Computed values

Crystal	Symmetry	Method	Result
AuPAs	P2_13	WC	ΔEf 0.1 eV atom⁻¹
wolframite-type MnWO4	-	WC	magnetization M 0.8 μB per atom
TiMoCo8Al2	P3m1	SevenNet-l3i5 (machine-learned potential)	lowest zone-centre optic mode frequency (negative when imaginary) -43.20 1/cm
Sc4LaZn	Pmma	GGA-PBEsol	average volume per atom 25 Å3/atom